compound & symmetry & method & result \\
\hline
intermetallic Ba3Au2 & No. 148 & r2SCAN & saturation magnetization 0.010 T; spin polarisation P(E_F) 10 % \\
MgMn3Pt12 & P4/mmm & r2SCAN & saturation magnetization 0.66 T; spin polarisation P(E_F) 16 % \\
Na2TaCl6 (sodium tantalum chloride) & No. 14 & r2SCAN+rVV10 & saturation magnetization 0.055 T \\
MnInO3 & P63cm & r2SCAN+U & saturation magnetization 0.27 T \\
KTlUCl6 & P-31c & r2SCAN+U & saturation magnetization 0.073 T \\
Rb3Cu2PdCl9 (rubidium copper palladium chloride) & No. 164 & r2SCAN & saturation magnetization 0.001 T; spin polarisation P(E_F) -75 % \\
Rb2Pu3O8(SeO3)2 & No. 2 & r2SCAN & saturation magnetization 0.19 T \\
MgMn5S8 (magnesium manganese sulfide) & No. 119 & r2SCAN & saturation magnetization 0.21 T; spin polarisation P(E_F) 10 % \\
TiFe6Si6 & P6/mmm & r2SCAN & saturation magnetization 0.023 T; spin polarisation P(E_F) -25 % \\
C18H22CuN4O8 & No. 2 & r2SCAN+rVV10 & saturation magnetization 0.026 T \\
Tl2Mn3F8 (thallium manganese fluoride) & No. 12 & r2SCAN+U & saturation magnetization 0.76 T \\
Ba2AgIrO6 (barium silver iridium oxide) & No. 225 & r2SCAN & saturation magnetization 0.29 T; spin polarisation P(E_F) 53 % \\